| Crystal | Case | Functional | Remark | Reaction threshold energy from thermochemistry at 0 K [eV] |
|---|---|---|---|---|
| the gas-phase dissociative electron attachment e⁻ + SiMe3(OEt) → SiMe3 + OEt⁻ | - | PBE0-D3(BJ)//ωB97X-D3(BJ) | not checked against measurements | 3.26 |
| gas-phase electron-impact dissociative ionization SOF3 + e⁻ → O⁺ + SF3 + 2e⁻ | - | ωB97M-V//ωB97X-D3(BJ) | not checked against measurements | 17.75 |
| dissociative electron attachment to gas-phase IrF(NH2) forming NH2⁻ and IrF | - | B2GP-PLYP-D3(BJ)//ωB97X-D3(BJ) | not checked against measurements; includes a large, rough spin-orbit shift; a ground state's spin is unsure; spin-contaminated | 3.09 |
| the gas-phase dissociative electron attachment e⁻ + WO2I2 → WO2I⁻ + I | - | PBE0-D3(BJ)//ωB97X-D3(BJ) | not checked against measurements; includes a large, rough spin-orbit shift | 0.81 |
| gas-phase dissociative ionization e⁻ + ZrMeCl → ZrMe⁺ + Cl + 2 e⁻ | - | ωB97M-V//ωB97X-D3(BJ) | not checked against measurements; a ground state's spin is unsure | 11.36 |
| gas-phase dissociative ionization e⁻ + Hf(NH2)2(NMe2) → Hf(NH2)2⁺ + NMe2 + 2 e⁻ | - | PBE0-D3(BJ)//ωB97X-D3(BJ) | not checked against measurements | 9.95 |
| gas-phase dissociative ionization e⁻ + Zn(OH)(Me-amd) → Zn(Me-amd) + OH⁺ + 2 e⁻ | Me-amd: N,N'-dimethylacetamidinato | r2SCAN-D4//ωB97X-D3(BJ) | not checked against measurements | 17.11 |
| GeF(OH)⁺ + OH + 2e⁻ channel in electron ionization of gas-phase GeF(OH)2 | - | B2GP-PLYP-D3(BJ)//ωB97X-D3(BJ) | not checked against measurements | 12.54 |
| gas-phase electron-impact dissociative ionization ReCl5 + e⁻ → Cl⁺ + ReCl4 + 2e⁻ | - | ωB97M-V//ωB97X-D3(BJ) | not checked against measurements | 15.53 |
| dissociative electron attachment to gas-phase SnH2(SiH3) yielding H⁻ and SnH(SiH3) | - | B2GP-PLYP-D3(BJ)//ωB97X-D3(BJ) | not checked against measurements | 1.54 |
| gas-phase dissociative ionization e⁻ + Rh(hfac)(C2H4) → Rh(hfac)⁺ + C2H4 + 2 e⁻ | hfac: hexafluoroacetylacetonato | ωB97M-V//ωB97X-D3(BJ) | not checked against measurements | 9.82 |
| gas-phase dissociative ionization e⁻ + Mg(NH2)(NEtMe) → Mg(NH2) + NEtMe⁺ (rearranged) + 2 e⁻ | - | B2GP-PLYP-D3(BJ)//ωB97X-D3(BJ) | not checked against measurements | 8.13 |
| F-atom loss on electron ionization of gaseous SiHFBr (products: SiHBr⁺ + F + 2 e⁻) | - | PBE0-D3(BJ)//ωB97X-D3(BJ) | not checked against measurements | 13.96 |
| gas-phase ion-pair formation e⁻ + GaMe3(C2H4) → GaMe3⁻ + C2H4⁺ + e⁻ | - | CCSD(T)//ωB97X-D3(BJ) | not checked against measurements | 10.80 |
| gas-phase dissociative ionization e⁻ + Si(NMe2)(OMe)3 → Si(OMe)3⁺ + NMe2 + 2 e⁻ | - | r2SCAN-D4//ωB97X-D3(BJ) | not checked against measurements | 10.21 |
| the gas-phase ion-pair formation e⁻ + HfMe → Hf⁺ + CH3⁻ + e⁻ | - | ωB97M-V//ωB97X-D3(BJ) | not checked against measurements; spin-contaminated; an atom's spin-orbit lowering may be too small | 9.38 |
| gas-phase dissociative ionization e⁻ + iBu → iPr + CH2⁺ + 2 e⁻ | parent molecule: isobutyl radical | r2SCAN-D4//ωB97X-D3(BJ) | not checked against measurements | 14.41 |
| the gas-phase dissociative electron attachment e⁻ + GeOI → GeI + O⁻ | - | ωB97M-V//ωB97X-D3(BJ) | not checked against measurements | 2.58 |
| gas-phase dissociative ionization e⁻ + SiMeF → SiF + CH3⁺ + 2 e⁻ | - | B2GP-PLYP-D3(BJ)//ωB97X-D3(BJ) | not checked against measurements | 12.90 |
| gas-phase dissociative electron attachment e⁻ + GaCl2(NEtMe) → GaCl2⁻ + NEtMe | - | PBE0-D3(BJ)//ωB97X-D3(BJ) | not checked against measurements | 0.00 |
| dissociative electron attachment to gas-phase Ti(NH2) giving NH2⁻ and Ti | - | r2SCAN-D4//ωB97X-D3(BJ) | not checked against measurements; a ground state's spin is unsure | 3.46 |
| the gas-phase dissociative electron attachment e⁻ + SiMe2(SH) → SiMe(SH) + CH3⁻ | - | ωB97M-V//ωB97X-D3(BJ) | not checked against measurements | 2.06 |
| gas-phase ion-pair formation e⁻ + SiMe2(OSiH3) → SiMe2⁺ + SiH3O⁻ + e⁻ | - | B2GP-PLYP-D3(BJ)//ωB97X-D3(BJ) | not checked against measurements | 9.11 |
| gas-phase ion-pair formation e⁻ + InMe(OH) → In(OH)⁺ + CH3⁻ + e⁻ | - | B2GP-PLYP-D3(BJ)//ωB97X-D3(BJ) | not checked against measurements | 9.75 |
| gas-phase dissociative ionization e⁻ + VO(OiPr) → VO⁺ + OiPr + 2 e⁻ | - | PBE0-D3(BJ)//ωB97X-D3(BJ) | not checked against measurements | 11.25 |
| the gas-phase ion-pair formation e⁻ + AlMe(nBu) → AlMe⁺ + nBu⁻ + e⁻ | - | B2GP-PLYP-D3(BJ)//ωB97X-D3(BJ) | not checked against measurements | 9.45 |
| dissociative electron attachment to gas-phase As(SiH3) giving SiH3⁻ and As | - | PBE0-D3(BJ)//ωB97X-D3(BJ) | not checked against measurements | 1.15 |
| H-atom loss on electron ionization of gaseous TaH2 (products: TaH⁺ + H + 2 e⁻) | - | CCSD(T)//ωB97X-D3(BJ) | not checked against measurements; a ground state's spin is unsure | 10.01 |
| dissociative electron attachment to gas-phase ZrH producing Zr⁻ and H | - | CCSD(T)//ωB97X-D3(BJ) | not checked against measurements; a ground state's spin is unsure; an atom's spin-orbit lowering may be too small | 2.04 |
| dissociative electron attachment to gas-phase SiClI2 yielding I⁻ and SiClI | - | r2SCAN-D4//ωB97X-D3(BJ) | not checked against measurements | -1.24 |
| dissociative electron attachment to gas-phase Pb(OH) giving OH⁻ and Pb | - | B2GP-PLYP-D3(BJ)//ωB97X-D3(BJ) | not checked against measurements; an atom's spin-orbit lowering may be too small | 1.13 |
| gas-phase dissociative ionization e⁻ + InMe2(AsH3) → InMe(AsH3)⁺ + CH3 + 2 e⁻ | - | CCSD(T)//ωB97X-D3(BJ) | not checked against measurements | 8.08 |